Computed values

| crystal | symmetry | case | method | result | lab value |
|---|---|---|---|---|---|
| gallium nitride | - | biaxial ε_∥ = +1%, (10-10) plane | HSE06 | calculated band gap 3.07 eV | unstrained GaN (2H, P63mc): band gap 3.4 eV |
| CsNa2BiBr6 | R3, #146 | - | GGA-PBEsol | formation energy -1.41 eV per atom | - |
| VTa3 | P4/mmm | on the lattice of VW3 | BLYP | density of states within about 0.2 eV of the Fermi level 1.498 states/eV per atom; mean Fermi velocity 4.538 10⁵ m/s | - |
| HfZrGe2O8 | Cm | - | HSE06 | lowest optical phonon at the zone centre (negative if imaginary) 92.35 cm⁻¹ | - |